First-principles data

With transition-state theory on optB88-vdW//r²SCAN+rVV10, we obtain for the reaction [C6H6N]H* + Ru(EtCp)2 → [C6H6N]Ru(EtCp)* + EtCpH (Ru(EtCp)2 = bis(ethylcyclopentadienyl)ruthenium) at a full inhibitor layer of aniline (bound by aniline → aniline*; 0.9 per nm²) on amorphous Al2O3 with 7.2 F per nm² (1.11 nm² cell, gas at 10 Pa) (remark: not checked against measurements; one patch of a glass that a learned potential made; the separated products may be too high; the slab has a lower form; with estimated vibrations) an Arrhenius activation energy for product desorption into the gas phase at 250 °C of 1.14 eV and a log10[k_des(product) (s⁻¹)] at 250 °C of 7.1.

With transition-state theory on r²SCAN+rVV10, we obtain for the reaction Mo(CO)6 → Mo(CO)5* + CO on a-HfO2 with 6.7 F/nm² (at a gas pressure of 10 Pa, in a 1.19 nm² simulation cell) (remark: not checked against measurements; one patch of a glass that a learned potential made; the slab has a lower form) an Arrhenius activation energy for product desorption into the gas phase at 250 °C of 0.35 eV, a base-10 logarithm of the Arrhenius A factor for release of the gaseous product from the surface, in s⁻¹, at 250 °C of 15.4 and a log10[k_des(product) (s⁻¹)] at 250 °C of 12.1.

Calculations on the reaction C2H2N3* + H2 → triazole + H* at a full inhibitor layer of 1,2,4-triazole (bound by triazole → C2H2N3* + ½ H2; 5.4 per nm²) on Cu (111), bare (at a gas pressure of 10 Pa, in a 1.48 nm² simulation cell) with transition-state theory on r²SCAN+rVV10 (remark: this method missed its lab check on layers' densities and losses; with estimated vibrations) yield an Arrhenius activation energy for product desorption into the gas phase at 250 °C of 0.55 eV, a base-10 logarithm of the Arrhenius A factor for release of the gaseous product from the surface, in s⁻¹, at 250 °C of 17.2 and a log10[k_des(product) (s⁻¹)] at 250 °C of 11.9.

Calculations on the reaction C2H5O* + H2 → EtOH + H* at a full inhibitor layer of ethanol (bound by EtOH + OH* → C2H5O* + H2O; 4.7 per nm²) on amorphous Ta2O5 with 4.7 OH per nm² (1.27 nm² cell, gas at 10 Pa) with transition-state theory on HSE06-D3(BJ)//r²SCAN+rVV10 (remark: r2SCAN+rVV10 missed its lab check on layers' densities and losses; one patch of a glass that a learned potential made; the slab has a lower form; with estimated vibrations) yield an Arrhenius activation energy for product desorption into the gas phase at 250 °C of 0.62 eV and a log10[k_des(product) (s⁻¹)] at 250 °C of 11.9.

With transition-state theory on optB88-vdW//r²SCAN+rVV10, we obtain for the reaction [C6H5N]H* + Hf(OiPr)4 → [C6H5N]Hf(OiPr)3* + iPrOH (Hf(OiPr)4 = tetraisopropoxohafnium) at a full inhibitor layer of aniline (bound by aniline → C6H6N* + ½ H2; 2.7 per nm²) on W (110), bare (at a gas pressure of 10 Pa, in a 1.48 nm² simulation cell) (remark: not checked against measurements; the separated products may be too high; with estimated vibrations) an Arrhenius activation energy for product desorption into the gas phase at 250 °C of 1.04 eV and a log10[k_des(product) (s⁻¹)] at 250 °C of 6.7.

With transition-state theory on rev-vdW-DF2//r²SCAN+rVV10, we obtain for the reaction [C8H17O3P]H* + Hf(NMe2)4 → [C8H17O3P]Hf(NMe2)3* + HNMe2 (Hf(NMe2)4 = tetrakis(dimethylamido)hafnium) at a full inhibitor layer of octylphosphonic acid (bound by OctPO3H2 + OH* → PC8H18O3* + H2O; 4.1 per nm²), less one molecule per cell, on amorphous SiO2 with 4.1 OH per nm² (1.45 nm² cell, gas at 10 Pa) (remark: not checked against measurements; one patch of a glass that a learned potential made; the reference layer relaxed to a lower form; the separated products may be too high; the slab has a lower form; with estimated vibrations) an Arrhenius activation energy for product desorption into the gas phase at 250 °C of 0.50 eV and a log10[k_des(product) (s⁻¹)] at 250 °C of 9.6.

With transition-state theory on r²SCAN+rVV10, we obtain for the reaction [CH3O3S]* + Ru(tmm)(CO)3 → [CH3O3S]Ru(tmm)(CO)2* + CO (Ru(tmm)(CO)3 = tricarbonyl(trimethylenemethane)ruthenium) at a full inhibitor layer of methanesulfonic acid (bound by MeSO3H → CH3SO3* + ½ H2; 5.6 per nm²), less one molecule per cell, on bare TiN(100) (1.78 nm² cell, gas at 10 Pa) (remark: not checked against measurements; its electronic state is in doubt; with estimated vibrations) an Arrhenius activation energy for product desorption into the gas phase at 250 °C of 0.84 eV, a base-10 logarithm of the Arrhenius A factor for release of the gaseous product from the surface, in s⁻¹, at 250 °C of 15.8 and a log10[k_des(product) (s⁻¹)] at 250 °C of 7.7.

Calculations on the reaction N-H* + Cu(dmap)2 → N-Cu(dmap)* + Hdmap (Cu(dmap)2 = bis(1-dimethylamino-2-propoxo)copper) on non-crystalline Si3N4 with 4.3 surface NH2 and 4.3 surface NH per square nanometer (at a gas pressure of 10 Pa, in a 2.33 nm² simulation cell) with transition-state theory on rev-vdW-DF2//r²SCAN+rVV10 (remark: not checked against measurements; its edge-sharing tetrahedra may be unusually reactive; one patch of a glass that a learned potential made; the slab has a lower form) yield an Arrhenius activation energy for product desorption into the gas phase at 250 °C of 0.81 eV and a log10[k_des(product) (s⁻¹)] at 250 °C of 12.0.